formula & system & functional & remark & result \\
\hline
O loss from MoO(N(CH$_{3}$)$_{2}$)* on the Mo(321) facet giving Mo(N(CH$_{3}$)$_{2}$)* + O* & - & optB88-vdW//rev-vdW-DF2 & the same calculation in rev-vdW-DF2 missed its lab check & forward barrier E$_{a}$,fwd, referenced to the adsorbed reactant 0.57 eV \\
Ru(C$_{2}$H$_{4}$)Cl(CO)$_{3}$(a) → RuCl(CO)$_{3}$(a) + C$_{2}$H$_{4}$(a) on the ruthenium (0001) surface & - & r2SCAN+rVV10//rev-vdW-DF2 & the same calculation in rev-vdW-DF2 missed its lab check; a ligand is bound by another atom than usual; only an estimate, as no saddle converged & forward barrier E$_{a}$,fwd, referenced to the adsorbed reactant 0.95 eV \\
the reaction SiCl3CH3* → SiCl2CH3* + Cl* on Ir(111) & - & RPBE//rev-vdW-DF2 & the reactant is unbound in this method, so this means little & forward barrier E$_{a}$,fwd, referenced to the adsorbed reactant 0.84 eV \\
reaction Rh(acac)(cod)* → Rh(CH3C(O)CHC(CH2)O)(cod)* + H* on Rh(111) & acac: acetylacetonate, cod: 1,5-cyclooctadiene & r2SCAN+rVV10//rev-vdW-DF2 & the same calculation in rev-vdW-DF2 missed its lab check; the slab's lower magnetic state isn't used & forward barrier E$_{a}$,fwd, referenced to the adsorbed reactant 0.38 eV; transition-state energy relative to the gas-phase reactant -2.99 eV \\